Within DFT-r2SCAN, a (10$\bar{1}$0)-oriented surface of Cd$_5$ZnTe$_6$ (cadmium zinc telluride) in #157 (6.8-Å-thick slab) is found to have a surface energy of 0.26 J/m².

Within vdW-DF2, Bi substituting for Ge in ZrGeSiN4 in I212121 (1 in 4) (remark: doubtful) is found to have a net spin moment of the cell of 0.280 μB and a largest spin moment on one atom of 0.052 μB.

Within DFT-HSE06, a (101)-oriented surface of Tl$_2$MnCl$_2$Br$_4$ in #139 (17.1-Å-thick slab) is found to have a mean distance to the nearest neighbour of 2.594 Å, a distance between the film's outermost nuclei of 14.83 Å and a shortest distance between two atoms of 2.253 Å.

Within MACE-MPA-0 (machine-learned potential), La4Pd3PtSi4 in C2 is found to have a shear modulus (Hill average) of 24.98 GPa, a Young's modulus (Hill average) of 67.75 GPa, a highest zone-centre vibration of the computed cell of 282.6 cm⁻¹, an energy of mixing from LaPdSi and LaPtSi in the I41md structure of -0.779 meV/atom, a Poisson's ratio (Hill average) of 0.356 and a longitudinal speed of sound in a polycrystal of 3.934 km/s.

Within MACE-MPA-0 (machine-learned potential), the point defect Ti$_{\mathrm{Hf}}$ (14-fold site) in Ti2Ni-type Hf$_2$Pt (1 in every 16 substituted) is found to have a substitution energy of 0.21 eV.

Within r2SCAN+rVV10+SOC, the point defect Pb$_{\mathrm{Ga}}$ in Y$_2$Rh$_3$GaGe$_4$ (yttrium rhodium gallium germanide) in #115 (1 in every 4 substituted) is found to have a density of states within about 0.4 eV of the Fermi level of 0.431 states/eV per atom.

Within DFT (LDA), a (100)-oriented surface of CaTl$_2$Br$_4$ (calcium thallium bromide) in #12 (6.1-Å-thick slab) is found to have a computed smallest direct gap of 3.459 eV.

The point defect Fe$_{\mathrm{Co}}$ (site 1 of 2) in tavorite-type LiCoSO$_4$F (1 in every 4 substituted) was studied in PBEsol+DMFT, where its largest lasting moment of a d shell in the paramagnet equals 3.879 μB and its largest instantaneous moment of a d shell equals 3.894 μB.

A (110)-oriented surface of Ba$_2$Hf$_3$O$_8$ (barium hafnium oxide) in #12 (17.1-Å-thick slab) was studied in DFT-r2SCAN, where its electron affinity equals 1.02 eV.

Within HISS, a (11$\bar{2}$0)-oriented surface of BaThSb$_2$ (barium thorium antimonide) in #166 (9.2-Å-thick slab) is found to have an electron affinity of 3.06 eV.

Within DFT-r2SCAN, the point defect Hf$_{\mathrm{Sc}}$ (16-fold site) in Sc$_3$Pt$_7$Si$_4$ (scandium platinum silicide) in #2 (1 in every 6 substituted) is found to have a lattice constant a of 3.917 Å, a lattice constant b of 7.752 Å, a lattice constant c of 8.160 Å, a mean distance from the doped site to its 16 nearest neighbours of 3.132 Å and a change in volume per atom of -0.253 %.

A (11$\bar{2}$0)-oriented surface of SrAgCu intermetallic in #187 (11.2-Å-thick slab) was studied in DFT (LDA) (remark: doubtful: it includes the strain energy of another functional's geometry), where its surface energy equals 1.09 J/m².